Simulation summary

RbTl2GeS3 (C2/m); derived from DFT (r2SCAN); starting DFT (r2SCAN) gap for G0W0 1.88 eV
InAl2N3 (Cmc21); derived from DFT (r2SCAN); starting DFT (r2SCAN) gap for G0W0 2.79 eV
Mg4CdO5 (C2/m); derived from DFT (r2SCAN); starting DFT (r2SCAN) gap for G0W0 3.53 eV
FeZrNbO6 (P42nm); DFT (r2SCAN); starting DFT (r2SCAN) gap for G0W0 1.86 eV
Cu2ZnSiS4 (Pmn21); derived from DFT (r2SCAN); starting DFT (r2SCAN) gap for G0W0 1.73 eV
delafossite CuFeO2, start: r²SCAN; DFT (r2SCAN); starting DFT (r2SCAN) gap for G0W0 0.50 eV
FeZrTaO6 (P42nm); DFT (r2SCAN); starting DFT (r2SCAN) gap for G0W0 1.95 eV
BaW2O6 (C2/m); derived from DFT (r2SCAN); starting DFT (r2SCAN) gap for G0W0 1.60 eV
Ba9Cu2Zn4O14 (C2/m); derived from DFT (r2SCAN); starting DFT (r2SCAN) gap for G0W0 2.04 eV
alpha-Al2O3; derived from DFT (r2SCAN); starting DFT (r2SCAN) gap for G0W0 7.19 eV
BaSbO3 (Fm-3m); derived from DFT (r2SCAN); starting DFT (r2SCAN) gap for G0W0 0.97 eV
pyrochlore Sc2Si2O7 (Fd-3m); derived from DFT (r2SCAN); starting DFT (r2SCAN) gap for G0W0 4.35 eV